{"formula": "Y12Ni6Ga", "sg": "Im-3, no. 204", "xc": "r²SCAN", "magnetisation [T]": 0.045, "spin polarisation at Fermi level [%]": -5}
{"formula": "Fe15Ir", "sg": "Pm-3m, no. 221", "xc": "r²SCAN", "magnetisation [T]": 2.49, "spin polarisation at Fermi level [%]": -63}
{"formula": "Na6CrCl8", "sg": "I4/mmm, no. 139", "xc": "r2SCAN+U", "magnetisation [T]": 0.13}
{"formula": "Ba2AuIn3", "sg": "Cm", "xc": "r²SCAN", "magnetisation [T]": 0.020, "spin polarisation at Fermi level [%]": 17}
{"formula": "Ba7Ru4O15Cl2", "sg": "R-3m, no. 166", "xc": "r²SCAN", "magnetisation [T]": 0.046, "spin polarisation at Fermi level [%]": 100}
{"formula": "Ca2UF8", "sg": "I4/mmm", "xc": "r2SCAN+U", "magnetisation [T]": 0.14}
{"formula": "Eu2Mo3O12", "sg": "C2/c", "xc": "r²SCAN", "magnetisation [T]": 0.59}
{"formula": "Nb6VAu", "sg": "Cmmm, no. 65", "xc": "r²SCAN", "magnetisation [T]": 0.056, "spin polarisation at Fermi level [%]": 9}
{"formula": "Li2V6O13", "sg": "C2/m, no. 12", "xc": "r2SCAN+U", "magnetisation [T]": 0.30, "spin polarisation at Fermi level [%]": 100}
{"formula": "Li4Ce3PaSe8", "sg": "R-3m, no. 166", "xc": "r²SCAN", "magnetisation [T]": 0.14, "spin polarisation at Fermi level [%]": 97}
{"formula": "Ba4TaP4", "sg": "P4_2/nmc, no. 137", "xc": "r2SCAN+rVV10", "magnetisation [T]": 0.038, "spin polarisation at Fermi level [%]": 55}
{"formula": "MgIn2CrF6", "sg": "I4/mmm, no. 139", "xc": "r2SCAN+U", "magnetisation [T]": 0.33}
{"formula": "Sc12Ni6Zn", "sg": "Im-3, no. 204", "xc": "r²SCAN", "magnetisation [T]": 0.083, "spin polarisation at Fermi level [%]": -27}
{"formula": "ScHfCoSi2", "sg": "C2/m", "xc": "r²SCAN", "magnetisation [T]": 0.081, "spin polarisation at Fermi level [%]": 20}
{"formula": "Tl2Cr3Te6", "sg": "C2/m, no. 12", "xc": "r2SCAN+rVV10", "magnetisation [T]": 0.31, "spin polarisation at Fermi level [%]": 35}
{"formula": "Rb2NaU2O7", "sg": "Cmcm, no. 63", "xc": "r2SCAN+U", "magnetisation [T]": 0.056}
{"formula": "Fe5Co", "sg": "P4/mmm, no. 123", "xc": "r²SCAN", "magnetisation [T]": 2.54, "spin polarisation at Fermi level [%]": -53}
{"formula": "YCo4In", "sg": "F-43m, no. 216", "xc": "r²SCAN", "magnetisation [T]": 0.85, "spin polarisation at Fermi level [%]": -54}
{"formula": "Mn3Fe", "sg": "P4/mmm, no. 123", "xc": "r²SCAN", "magnetisation [T]": 1.10, "spin polarisation at Fermi level [%]": -76}
{"formula": "ScVRh4Ga2", "sg": "P4/mmm", "xc": "r²SCAN", "magnetisation [T]": 0.20, "spin polarisation at Fermi level [%]": 75}
{"formula": "KEu(NH2)4", "sg": "C2/c, no. 15", "xc": "r²SCAN", "magnetisation [T]": 0.44}
{"formula": "cubic perovskite LaMnO3", "xc": "r2SCAN+U", "magnetisation [T]": 0.78, "spin polarisation at Fermi level [%]": 100}
{"formula": "Gd3WO6Cl3", "sg": "P6_3/m, no. 176", "xc": "r²SCAN", "magnetisation [T]": 1.28}
{"formula": "SrLa14Mg", "sg": "P4/mmm, no. 123", "xc": "r²SCAN", "magnetisation [T]": 0.011, "spin polarisation at Fermi level [%]": -7}